Within scalar-relativistic ωB97M-V, an isolated neutral V–Au atom pair (lowest-energy electronic solution found, vs. two non-interacting atoms) (remark: not checked against measurements) is found to have an interaction energy at a separation of 1.3 Å of 39.58 eV, an interaction energy at a separation of 1.4 Å of 25.34 eV, an interaction energy at a separation of 1.5 Å of 16.12 eV, an interaction energy at a separation of 1.6 Å of 9.906 eV, an interaction energy at a separation of 1.8 Å of 2.912 eV and an interaction energy at a separation of 2 Å of -0.260 eV.